First-principles data

Ca6Rh2Sn (Immm) by r2SCAN → magnetization M 0.14 Bohr magnetons per atom
SrCuSb (P-6m2), 121Sb Mössbauer spectroscopy by r2SCAN+rVV10 → isomer shift at Sb nuclei (InSb standard) 1.93 mm/s, nuclear quadrupole coupling constant of antimony 2.69 mm/s, zz component of the Sb electric-field-gradient tensor in its principal axis system -6.14 ×10²¹ V/m², (V_xx − V_yy)/V_zz at the Sb site 0.00
YMg2P2 (P-3m1) by r2SCAN → real part of the dielectric constant at a wavelength of 633 nm 4.5, dielectric loss factor ε″ at 633 nm wavelength 2.6
Zr4Co3 (C2/m) by r2SCAN → D(E_F) 0.70 per eV per atom
Ba6PdSe5 (C2/m) by r2SCAN+rVV10 → elastic shear modulus 22.3 GPa, elastic modulus (E) 56.2 GPa, Poisson's ratio (μ) 0.26, mass per unit volume 5.14 g/cc, bulk modulus B 38.9 GPa, universal anisotropy index A^U 1.1
Mo3Cr (Fm-3m) by r2SCAN → ε″ (interband, 3 eV) 27, ε″ (interband, 5 eV) 18
CaMg2Bi2 (P-3m1) by r2SCAN+rVV10 → mean Bader effective charge Q_B of Ca 1.43 e, mean Bader effective charge Q_B of Mg 1.53 e, mean Bader effective charge Q_B of Bi -2.24 e
Y4NiB14 (P4/mnc) by r2SCAN → elastic stiffness constant C11 456 GPa, elastic stiffness constant C12 83.1 GPa, elastic stiffness constant C13 57.4 GPa, elastic stiffness constant C33 392 GPa, elastic stiffness constant C44 143 GPa, elastic stiffness constant C66 163 GPa
Sc2ZrAu2 (P4/mbm) by r2SCAN → ε″ (interband, 0.5 eV) 66, ε″ (interband, 0.75 eV) 60, ε″ (interband, 1 eV) 50, ε″ (interband, 1.25 eV) 41, ε″ (interband, 1.5 eV) 32, ε″ (interband, 2 eV) 17
SrNiOS (P4/nmm) by r2SCAN → zz component of the S electric-field-gradient tensor in its principal axis system 7.79 ×10²¹ V/m², (V_xx − V_yy)/V_zz at the S site 0.01, magnitude of the S quadrupole coupling constant 13.1 MHz, highest pure quadrupole resonance frequency of sulfur 6.53 MHz
C10H18I2O4Sn (C2/c) by HSE06 → theoretical minimum direct band gap 4.73 eV, theoretical SOC-corrected band gap 4.56 eV, theoretical smallest same-k valence-to-conduction gap with SOC 4.56 eV
KLiSrBr4 (P21/m) by r2SCAN+rVV10 → energy offset between the first and second valence bands 0.03 eV